Simulation summary

With DFT-r2SCAN, we obtain for rhombohedral SrCa2Zn2In2 (R-3m, No. 166) a DOS at EF of 0.33 per eV per atom. With DFT-r2SCAN, we obtain for tetragonal BaNb4O6 (P4/mmm, No. 123) a DOS at EF of 0.21 per eV per atom. With DFT-r2SCAN, we obtain for Mn3Ti3S8 (R-3m) a DOS at EF of 0.29 per eV per atom. Calculations on tetragonal TaNb4Cu4Si4 (I4/m, No. 87) with DFT-r2SCAN yield a DOS at EF of 0.27 per eV per atom. With DFT-r2SCAN, we obtain for LaNi5Sn (P63/mmc) a DOS at EF of 0.69 per eV per atom. With DFT-r2SCAN, we obtain for tetragonal NdB2C2 (P4/mbm, No. 127) a DOS at EF of 0.19 per eV per atom. Calculations on orthorhombic Cu3Ag (Cmcm, No. 63) with DFT-r2SCAN yield a DOS at EF of 0.30 per eV per atom. With DFT-r2SCAN, we obtain for trigonal LaMgNi2Ge2 (P-3m1, No. 164) a DOS at EF of 0.63 per eV per atom.